{"compound": "methylated amorphous SiO2 with 2.8 Si-CH3/nm² and 1.4 OH/nm² (model of SiOCH)", "system": "reaction C5HF6O2* + H2 → Hhfac + H* at a full inhibitor layer of hexafluoroacetylacetone (enol) (bound by Hhfac + OH* → C5HO2F6* + H2O; 0.7 per nm²), surface cell area 1.45 nm², p = 10 Pa", "method": "transition-state theory on r²SCAN+rVV10", "remark": "this method missed its lab check on layers' densities and losses; one patch of a glass that a learned potential made; the slab may have a lower form", "Arrhenius activation energy of the reaction from the adsorbed state at 250 °C [eV]": 1.71, "lg(A/s⁻¹) for the forward reaction of the adsorbed reactant, T = 250 °C": 8.8, "log10 of the first-order rate constant for reaction of the adsorbed species, in s⁻¹, at 250 °C": -7.7, "log10 of the reverse rate constant in s⁻¹ at 250 °C": 0.2, "−kB d ln k_des/d(1/T) of the gaseous product at 250 °C [eV]": 0.50, "log10 of the product desorption prefactor in s⁻¹ (250 °C)": 17.8}
{"compound": "amorphous Si3N4 with 4.3 NH2 and 4.3 NH per nm²", "system": "reaction N-H* + MoO2Cl2 → N-MoO2Cl* + HCl at a full inhibitor layer of HCOOH (bound by HCOOH + NH2* → CHO2* + NH3; 4.3 per nm²), less one molecule per cell,, 1.16 nm² cell, gas at 10 Pa", "method": "transition-state theory on ωB97M-V//r²SCAN+rVV10", "remark": "not checked against measurements; its edge-sharing tetrahedra may be unusually reactive; one patch of a glass that a learned potential made; the slab has a lower form; with estimated vibrations", "Arrhenius activation energy of the reaction from the adsorbed state at 400 °C [eV]": 1.46, "log10 of the first-order rate constant for reaction of the adsorbed species, in s⁻¹, at 400 °C": 2.3, "log10 of the reverse rate constant in s⁻¹ at 400 °C": 6.7, "−kB d ln k_des/d(1/T) of the gaseous product at 400 °C [eV]": 0.41, "log10(k_des/s⁻¹) of the gaseous product at 400 °C": 11.6, "log10 γ (γ = reaction probability per collision) at 400 °C": -5.3}